Computed values

According to r2SCAN+rVV10, brookite TiO2 with 2 Ca for Ti and 2 O vacancies in 8 formula units (lowest arrangement found, stress-free) (remark: this method missed its lab check; the rutile cell is probably only metastable; the rutile cell is partly reconstructed; the brookite cell is probably only metastable; the brookite cell is partly reconstructed; these methods wrongly put other TiO2 phases below rutile; the brookite cell's phonons weren't tested) has an energy relative to the rutile phase of -117.1 meV per formula unit.
At the r2SCAN+rVV10 level, α-PbO2-type TiO2 with 2 Sr for Ti and 2 O vacancies in 8 formula units (lowest arrangement found, stress-free) (remark: this method missed its lab check; the rutile cell is probably only metastable; the rutile cell is partly reconstructed; functionals give different forms of the rutile cell; the α-PbO2-type cell is probably only metastable; the α-PbO2-type cell is partly reconstructed; these methods wrongly put other TiO2 phases below rutile; the α-PbO2-type cell's phonons weren't tested) shows an energy relative to the rutile phase of 55.5 meV per formula unit.
According to HSE06 on r2SCAN+rVV10 geometries, Sc-doped anatase TiO₂ with 2 Sc on the Ti sublattice and 2 Li at interstitial sites per 8 f.u. (lowest arrangement found, stress-free) (remark: the same calculation in r2SCAN+rVV10 missed its lab check; these methods wrongly put other TiO2 phases below rutile) has an energy relative to the rutile phase of -73.8 meV per formula unit.
At the DFT-PBEsol level, indium- and fluorine-doped TiO₂ anatase (1 In in place of titanium and 1 F in place of oxygen in 8 formula units) (lowest arrangement found, stress-free) (remark: the same calculation in r2SCAN+rVV10 missed its lab check; these methods wrongly put other TiO2 phases below rutile) shows an energy relative to the rutile phase of -24.6 meV per formula unit.
At the r2SCAN+rVV10 level, α-PbO2-type TiO2 with 2 Al for Ti and 2 Cl for O in 8 formula units (lowest arrangement found, stress-free) (remark: this method missed its lab check; the α-PbO2-type cell is partly reconstructed; these methods wrongly put other TiO2 phases below rutile; the α-PbO2-type cell's phonons weren't tested) shows an energy relative to the rutile phase of -1.2 meV per formula unit.
According to r2SCAN+rVV10, α-PbO₂-like TiO₂ with 2 Ti → Dy and 1 O vacancy per 8-formula-unit cell (lowest arrangement found, stress-free) (remark: this method missed its lab check; the α-PbO2-type cell is probably only metastable; the α-PbO2-type cell is partly reconstructed; these methods wrongly put other TiO2 phases below rutile; the α-PbO2-type cell's phonons weren't tested) has an energy relative to the rutile phase of -125.2 meV per formula unit.
According to HSE06 on r2SCAN+rVV10 geometries, the anatase polymorph of TiO₂ with 2 O-site vacancies and substitution of 4 Ti by Al per 8 formula units (lowest arrangement found, stress-free) (remark: the same calculation in r2SCAN+rVV10 missed its lab check; the rutile cell is probably only metastable; the anatase cell is probably only metastable; the anatase cell is partly reconstructed; these methods wrongly put other TiO2 phases below rutile) has an energy relative to the rutile phase of -255.4 meV per formula unit.
At the DFT-PBEsol level, brookite TiO2 with 1 Al for Ti and 1 V for Ti in 8 formula units (lowest arrangement found, stress-free) (remark: the same calculation in r2SCAN+rVV10 missed its lab check; these methods wrongly put other TiO2 phases below rutile; the brookite cell's phonons weren't tested) shows an energy relative to the rutile phase of -24.3 meV per formula unit.
According to HSE06 on r2SCAN+rVV10 geometries, indium- and fluorine-doped TiO₂ anatase (2 In in place of titanium and 2 F in place of oxygen in 8 formula units) (lowest arrangement found, stress-free) (remark: the same calculation in r2SCAN+rVV10 missed its lab check; these methods wrongly put other TiO2 phases below rutile) has an energy relative to the rutile phase of -34.8 meV per formula unit.
At the DFT-PBEsol level, an anatase cell of 16 TiO₂ units with 1 Y and 1 Ta occupying Ti positions (lowest arrangement found, stress-free) (remark: the same calculation in r2SCAN+rVV10 missed its lab check; the rutile cell can't hold a distortion that may lower it; these methods wrongly put other TiO2 phases below rutile) shows an energy relative to the rutile phase of -51.5 meV per formula unit.
According to r2SCAN+rVV10, α-PbO₂-like TiO₂ with 2 Ti → Er and 1 O vacancy per 16-formula-unit cell (lowest arrangement found, stress-free) (remark: this method missed its lab check; the rutile cell can't hold a distortion that may lower it; the α-PbO2-type cell is partly reconstructed; these methods wrongly put other TiO2 phases below rutile; the α-PbO2-type cell's phonons weren't tested) has an energy relative to the rutile phase of -43.7 meV per formula unit.
At the HSE06 on r2SCAN+rVV10 geometries level, Ca-doped anatase TiO₂ with 1 Ca substituting for Ti and 1 oxygen vacancy per 8 formula units (lowest arrangement found, stress-free) (remark: the same calculation in r2SCAN+rVV10 missed its lab check; the anatase cell is probably only metastable; these methods wrongly put other TiO2 phases below rutile) shows an energy relative to the rutile phase of -100.5 meV per formula unit.
According to DFT-PBEsol, an α-PbO₂-type TiO₂ supercell of 8 formula units with 1 Ti replaced by Be and another 1 by W (lowest arrangement found, stress-free) (remark: the same calculation in r2SCAN+rVV10 missed its lab check; the rutile cell is partly reconstructed; the α-PbO2-type cell is partly reconstructed; these methods wrongly put other TiO2 phases below rutile; the α-PbO2-type cell's phonons weren't tested) has an energy relative to the rutile phase of -17.6 meV per formula unit.
At the DFT (LDA) level, an α-PbO₂-type TiO₂ supercell (8 formula units) containing 2 Zr on the Ti sublattice (one quasi-random cell, stress-free) (remark: the same calculation in r2SCAN+rVV10 missed its lab check; these methods wrongly put other TiO2 phases below rutile; the α-PbO2-type cell's phonons weren't tested) shows an energy relative to the rutile phase of -68.2 meV per formula unit.
According to DFT-PBEsol, TiO₂ in the brookite structure with substitution of 1 Te for Ti per 16 f.u. (stress-free) (remark: the same calculation in r2SCAN+rVV10 missed its lab check; these methods wrongly put other TiO2 phases below rutile; the brookite cell's phonons weren't tested) has an energy relative to the rutile phase of -34.5 meV per formula unit.
At the HSE06 on r2SCAN+rVV10 geometries level, brookite TiO2 with 2 In for Ti and 1 O vacancy in 8 formula units (lowest arrangement found, stress-free) (remark: the same calculation in r2SCAN+rVV10 missed its lab check; these methods wrongly put other TiO2 phases below rutile; the brookite cell's phonons weren't tested) shows an energy relative to the rutile phase of -46.5 meV per formula unit.